{"formula": "Co2NiRuSi8", "sg": "#65", "case": "(001) biaxial strain, ε = +1%", "xc": "PBEsol", "density of states within about 0.4 eV of the Fermi level [states/eV per atom]": 0.341, "energy relative to the unstrained cell [meV/atom]": 1.942, "mean in-plane stress, positive in tension [GPa]": 2.331}
{"formula": "FeNi2Pt", "sg": "#10", "case": "(010) biaxial strain, ε = +0.75%", "xc": "PBEsol", "density of states within about 0.4 eV of the Fermi level [states/eV per atom]": 0.952, "spin polarisation near the Fermi level [%]": -49.82, "largest spin moment on one atom [μB]": 2.960, "energy relative to the unstrained cell [meV/atom]": 0.932, "mean in-plane stress, positive in tension [GPa]": 1.857}
{"formula": "Hf2ZrV2O10", "sg": "R3m", "xc": "r²SCAN", "density of states within about 0.4 eV of the Fermi level [states/eV per atom]": 0.301, "spin polarisation near the Fermi level [%]": 99.73, "largest spin moment on one atom [μB]": 1.142}
{"formula": "Co11Ru", "sg": "#25", "case": "-3% biaxial strain in (001), no Poisson relaxation", "xc": "PBE", "density of states within about 0.4 eV of the Fermi level [states/eV per atom]": 1.096, "spin polarisation near the Fermi level [%]": -22.33, "largest spin moment on one atom [μB]": 1.654, "mean in-plane stress, positive in tension [GPa]": -17.35}
{"formula": "ZnCu2O3", "sg": "P4/nmm", "xc": "rev-vdW-DF2", "remark": "doubtful", "density of states within about 0.4 eV of the Fermi level [states/eV per atom]": 0.374}
{"formula": "N7NbTi6", "sg": "#166", "case": "uniaxial strain ε = -1.5% along [0001]", "xc": "PBE", "density of states within about 0.4 eV of the Fermi level [states/eV per atom]": 0.428, "energy relative to the unstrained cell [meV/atom]": 2.745, "uniaxial stress, positive in tension [GPa]": -5.716}
{"formula": "CMoN2Ti2", "sg": "#164", "case": "uniaxial strain ε = +0.8% along [1-100]", "xc": "WC", "density of states within about 0.4 eV of the Fermi level [states/eV per atom]": 0.408}
{"formula": "Se4VW", "sg": "#14", "case": "AFM stacking of FM (001) layers", "xc": "RPBE", "density of states within about 0.4 eV of the Fermi level [states/eV per atom]": 0.646, "largest spin moment on one atom [μB]": 0.997}
{"formula": "Hf4Si6Ta5Ti", "sg": "#143", "xc": "PBE", "density of states within about 0.4 eV of the Fermi level [states/eV per atom]": 0.663}
{"formula": "Hf3N7Ti4", "sg": "#166", "xc": "r²SCAN", "density of states within about 0.4 eV of the Fermi level [states/eV per atom]": 0.369}
{"formula": "AgCuIn", "sg": "#8", "case": "(001) biaxial strain, ε = +3%", "xc": "rev-vdW-DF2", "density of states within about 0.4 eV of the Fermi level [states/eV per atom]": 0.251}
{"formula": "C6Hf2Ta3W", "sg": "#8", "case": "+2% biaxial strain in (001), no Poisson relaxation", "xc": "PBE", "density of states within about 0.4 eV of the Fermi level [states/eV per atom]": 0.322, "energy relative to the unstrained cell [meV/atom]": 19.34, "mean in-plane stress, positive in tension [GPa]": 13.06}
{"formula": "Co2NiP2Rh", "sg": "#189", "case": "uniaxially strained by +2% along [0001], zero transverse strain", "xc": "PBE", "remark": "doubtful", "density of states within about 0.4 eV of the Fermi level [states/eV per atom]": 0.806, "spin polarisation near the Fermi level [%]": -51.63}
{"formula": "AsCu6SbSe8", "sg": "#38", "xc": "r²SCAN+D4", "density of states within about 0.4 eV of the Fermi level [states/eV per atom]": 0.336}
{"formula": "C4Mo3NbTa4", "sg": "#6", "xc": "r²SCAN", "density of states within about 0.4 eV of the Fermi level [states/eV per atom]": 0.386}
{"formula": "CoNi3Si8", "sg": "#47", "case": "at 5 GPa", "xc": "LDA", "remark": "doubtful", "density of states within about 0.4 eV of the Fermi level [states/eV per atom]": 0.165}
{"formula": "Al8Mn4Zr", "sg": "#139", "xc": "BLYP", "density of states within about 0.4 eV of the Fermi level [states/eV per atom]": 0.750}
{"formula": "Ni2Si5", "sg": "#123", "xc": "PBE", "density of states within about 0.4 eV of the Fermi level [states/eV per atom]": 0.345}
{"formula": "N2TaV", "sg": "#174", "xc": "PBEsol", "density of states within about 0.4 eV of the Fermi level [states/eV per atom]": 0.231}
{"formula": "PtPdNi2Si4", "sg": "Pm", "case": "+2.4% biaxial strain in the (100) plane", "xc": "PBE", "density of states within about 0.4 eV of the Fermi level [states/eV per atom]": 0.306}
{"formula": "ordered Hf0.25Ti0.75N", "sg": "#12", "case": "(100) biaxial strain, ε = -2.4%", "xc": "PBEsol", "density of states within about 0.4 eV of the Fermi level [states/eV per atom]": 0.381, "energy relative to the unstrained cell [meV/atom]": 20.56, "mean in-plane stress, positive in tension [GPa]": -13.97}
{"formula": "Bi", "sg": "#129", "xc": "PBEsol", "density of states within about 0.4 eV of the Fermi level [states/eV per atom]": 0.570}
{"formula": "Mo3S8Ta", "sg": "#44", "case": "uniaxial strain ε = -0.5% along [001]", "xc": "GFN1-xTB (tight binding)", "density of states within about 0.4 eV of the Fermi level [states/eV per atom]": 0.296, "energy relative to the unstrained cell [meV/atom]": 0.206, "uniaxial stress, positive in tension [GPa]": -0.736}
{"formula": "Al8Cu4Y", "sg": "#139", "case": "(001) biaxial strain, ε = +3%", "xc": "r²SCAN", "density of states within about 0.4 eV of the Fermi level [states/eV per atom]": 0.267}